DFT results

gas-phase dissociative ionization e⁻ + ZrCl3(Me-amd) → ZrCl2(Me-amd) + Cl⁺ + 2 e⁻, Me-amd: N,N'-dimethylacetamidinato | B2GP-PLYP-D3(BJ)//ωB97X-D3(BJ) (remark: not checked against measurements) | 0 K thermochemical threshold energy 17.71 eV
electron-impact cracking of RuOCl2 gas to RuOCl⁺ + Cl + 2e⁻ | ωB97M-V//ωB97X-D3(BJ) (remark: not checked against measurements; a ground state's spin is unsure) | 0 K thermochemical threshold energy 12.51 eV